DFT results

* orthorhombic ScLa3 in Imm2, +2.4% strain along the [010] axis, no transverse cell relaxation: DFT-r2SCAN (remark: doubtful: the average over energy may be far from the value at the Fermi level itself, and can even change the other way) electronic DOS in a window of about ±0.2 eV centered on the Fermi energy 1.641 states/eV per atom